{"compound": "bare rutile SnO2(110)", "system": "ordered monolayer of the carboxylic acid C13H10O2 (R-COOH → RCOO* + H*, R = biphenyl-4-yl, H* on a surface anion), 4.66 molecules per nm², 2 per cell", "method": "rev-vdW-DF2", "remark": "this kind of calculation missed its lab check; sensitive to the slab's thickness; not every molecule is bonded to the surface; protons moved, so the layer isn't quite the equation's product", "molecular layer thickness, taken as the vertical distance from the uncoated surface's top atom to the layer's top atom, H not counted [angstrom]": 10.7}
{"compound": "bare Ir(111)", "system": "ordered monolayer of the thiol C6H6S (R-SH → RS* + ½ H2, R = phenyl), 3.93 molecules per nm², 2 per cell", "method": "rev-vdW-DF2", "remark": "this kind of calculation missed its lab check", "molecular layer thickness, taken as the vertical distance from the uncoated surface's top atom to the layer's top atom, H not counted [angstrom]": 5.3}
{"compound": "unmodified ruthenium (0001)", "system": "ordered monolayer of the carboxylic acid C12H22O2 (R-COOH → RCOO* + ½ H2, R = undec-10-enyl), packing density 3.97 molecules/nm², 1 per supercell", "method": "rev-vdW-DF2", "remark": "this kind of calculation missed its lab check", "molecular layer thickness, taken as the vertical distance from the uncoated surface's top atom to the layer's top atom, H not counted [angstrom]": 13.0}
{"compound": "bare rutile TiO2(110)", "system": "ordered monolayer of the amine C18H39N (R-NH2 → RNH2*, R = octadecyl), 2.61 molecules per nm², 1 per cell", "method": "rev-vdW-DF2", "remark": "this kind of calculation missed its lab check; sensitive to the slab's thickness", "molecular layer thickness, taken as the vertical distance from the uncoated surface's top atom to the layer's top atom, H not counted [angstrom]": 11.3}
{"compound": "4H-SiC(0001), with one OH on each top Si atom", "system": "ordered monolayer of the aminosilane C16H34F3NSi (O-H* + R-SiMe2(NMe2) → O-SiMe2R* + HNMe2, R = 12,12,12-trifluorododecyl), 3.05 molecules per nm², 1 per cell", "method": "rev-vdW-DF2", "remark": "this kind of calculation missed its lab check; on the hexagonally stacked one of this polytype's two terraces; the reference surface relaxed to a lower form", "molecular layer thickness, taken as the vertical distance from the uncoated surface's top atom to the layer's top atom, H not counted [angstrom]": 13.2}
{"compound": "uncoated NiAl(110) substrate", "system": "ordered monolayer of the phosphonic acid C8H19O3P (R-PO(OH)2 → RPO3H* + ½ H2, R = octyl), packing density 3.46 molecules/nm², 2 per supercell", "method": "rev-vdW-DF2", "remark": "this kind of calculation missed its lab check", "molecular layer thickness, taken as the vertical distance from the uncoated surface's top atom to the layer's top atom, H not counted [angstrom]": 10.1}
{"compound": "unmodified copper (110)", "system": "ordered monolayer of the phosphonic acid C6H7O3P (R-PO(OH)2 → RPO3H* + ½ H2, R = phenyl), packing density 4.46 molecules/nm², 2 per supercell", "method": "rev-vdW-DF2", "remark": "this kind of calculation missed its lab check; a proton has passed between the heads, so the equation gives their average form", "molecular layer thickness, taken as the vertical distance from the uncoated surface's top atom to the layer's top atom, H not counted [angstrom]": 6.8}
{"compound": "unmodified palladium (111)", "system": "ordered monolayer of the carboxylic acid C7H6O2 (R-COOH → RCOO* + ½ H2, R = phenyl), packing density 5.09 molecules/nm², 2 per supercell", "method": "rev-vdW-DF2", "remark": "this kind of calculation missed its lab check; r2SCAN+rVV10's magnetism here may be an artefact; without spin, though the layer may be magnetic", "molecular layer thickness, taken as the vertical distance from the uncoated surface's top atom to the layer's top atom, H not counted [angstrom]": 6.9}
{"compound": "α-quartz SiO2(10-10) with 7.6 vicinal silanols per nm²", "system": "ordered monolayer of the aminosilane C16H37NSi (O-H* + R-SiMe2(NMe2) → O-SiMe2R* + HNMe2, R = dodecyl), packing density 2.55 molecules/nm², 2 per supercell", "method": "rev-vdW-DF2", "remark": "this kind of calculation missed its lab check", "molecular layer thickness, taken as the vertical distance from the uncoated surface's top atom to the layer's top atom, H not counted [angstrom]": 10.2}
{"compound": "bare hex-La2O3(0001)", "system": "ordered monolayer of the carboxylic acid C9H18O2 (R-COOH → RCOO* + H*, R = octyl, H* on a surface anion), packing density 2.99 molecules/nm², 2 per supercell", "method": "rev-vdW-DF2", "remark": "this kind of calculation missed its lab check; includes a rearrangement of the surface", "molecular layer thickness, taken as the vertical distance from the uncoated surface's top atom to the layer's top atom, H not counted [angstrom]": 7.7}
{"compound": "unmodified nickel (111)", "system": "ordered monolayer of the phosphonic acid C12H27O3P (R-PO(OH)2 → RPO3* + H2, R = dodecyl), packing density 3.85 molecules/nm², 1 per supercell", "method": "rev-vdW-DF2", "remark": "this kind of calculation missed its lab check", "molecular layer thickness, taken as the vertical distance from the uncoated surface's top atom to the layer's top atom, H not counted [angstrom]": 13.6}
{"compound": "uncoated MgO(100) substrate", "system": "ordered monolayer of the phosphonic acid C8H19O3P (R-PO(OH)2 → RPO3H* + H*, R = octyl, H* on a surface anion), packing density 4.55 molecules/nm², 2 per supercell", "method": "rev-vdW-DF2", "remark": "this kind of calculation missed its lab check; protons moved, so the layer isn't quite the equation's product; the molecules pull a cation off the surface, and may etch it", "molecular layer thickness, taken as the vertical distance from the uncoated surface's top atom to the layer's top atom, H not counted [angstrom]": 11.4}
{"compound": "unmodified cobalt (0001)", "system": "ordered monolayer of the phosphonic acid C6H6F9O3P (R-PO(OH)2 → RPO3H* + ½ H2, R = 1H,1H,2H,2H-perfluorohexyl), packing density 3.17 molecules/nm², 1 per supercell", "method": "rev-vdW-DF2", "remark": "this kind of calculation missed its lab check", "molecular layer thickness, taken as the vertical distance from the uncoated surface's top atom to the layer's top atom, H not counted [angstrom]": 9.7}
{"compound": "bare tetragonal W2N(001), of the β-Mo2N type", "system": "ordered monolayer of the carboxylic acid C19H38O2 (R-COOH → RCOO* + ½ H2, R = octadecyl), 3.64 molecules per nm², 2 per cell", "method": "rev-vdW-DF2", "remark": "this kind of calculation missed its lab check", "molecular layer thickness, taken as the vertical distance from the uncoated surface's top atom to the layer's top atom, H not counted [angstrom]": 18.0}
{"compound": "clean rutile GeO2(110)", "system": "ordered monolayer of the phosphonic acid C18H39O3P (R-PO(OH)2 → RPO3H* + H*, R = octadecyl, H* on a surface anion), packing density 2.8 molecules/nm², 1 per supercell", "method": "rev-vdW-DF2", "remark": "this kind of calculation missed its lab check; sensitive to the slab's thickness", "molecular layer thickness, taken as the vertical distance from the uncoated surface's top atom to the layer's top atom, H not counted [angstrom]": 13.2}
{"compound": "bare CoSi2(111), ending in a Si-Co-Si trilayer", "system": "ordered monolayer of the phosphonic acid C4H11O3P (R-PO(OH)2 → RPO3H* + ½ H2, R = butyl), 3.28 molecules per nm², 2 per cell", "method": "rev-vdW-DF2", "remark": "this kind of calculation missed its lab check; a proton has passed between the heads, so the equation gives their average form; includes a rearrangement of the surface", "molecular layer thickness, taken as the vertical distance from the uncoated surface's top atom to the layer's top atom, H not counted [angstrom]": 6.1}